Computed values

* IrRh (space group P-3m1): r2SCAN density 17.48 g/cm³, mean distance to the nearest neighbour 2.692 Å, lattice constant a 2.719 Å, lattice constant c 8.761 Å, mean distance from the Ir site to its 12 nearest neighbours 2.707 Å
* AuPSr (space group P-6m2): AM05 density of states within about 0.2 eV of the Fermi level 0.285 states/eV per atom, mean Fermi velocity 4.079 10⁵ m/s, shear modulus (Hill average) 39.69 GPa, Young's modulus (Hill average) 100.4 GPa, elastic constant C11 153.7 GPa, elastic constant C12 66.76 GPa
* Ga6P3SbAs2 (space group Cm): PBEsol longitudinal speed of sound in a polycrystal 5.172 km/s, transverse speed of sound in a polycrystal 3.002 km/s, elastic Debye temperature 352.9 K
* Se₅Sn₃Te (space group R3), (0001) in-plane biaxial strain of +1.5%: LDA volume 25.8 Å³/atom